Simulation summary

* ordered Si2.5Ge0.5N4 (Cc), -0.8% uniaxial strain along [100]: DFT-PBEsol hole mass (harmonic mean over directions) 1.416 m_e, energy relative to the unstrained cell 0.694 meV/atom, uniaxial stress, positive in tension -2.449 GPa
* Ga3N2Sb (P3m1): DFT-PBEsol density 6.189 g/cm³, mean distance to the nearest neighbour 2.077 Å, lattice constant a 3.155 Å, lattice constant c 22.34 Å, mean distance from the Sb site to its 4 nearest neighbours 3.047 Å